## amorphous InGaZnO4 (cooled at 270 K/ps), O atom (neighbours Zn at 1.99 Å (which has 4 O), Zn at 2.03 Å (4 O), Ga at 2.09 Å (5 O), In at 2.19 Å (6 O); 3.19 Å from the defect) at an O vacancy holding two H (charge 0; as two H on metals; the missing O was bonded to 1 In, 1 Ga and 2 Zn; nearest metals Ga at 1.9 Å, Zn at 2.1 Å, Zn at 3.1 Å, In at 3.3 Å and In at 3.4 Å)
LAK on r²SCAN geometries results
remark: such values missed their lab check; a learned potential made the glass; includes a lasting rearrangement of the glass
C_Q (e²qQ/h) of ¹⁷O: -2.25 MHz
η_Q: 0.65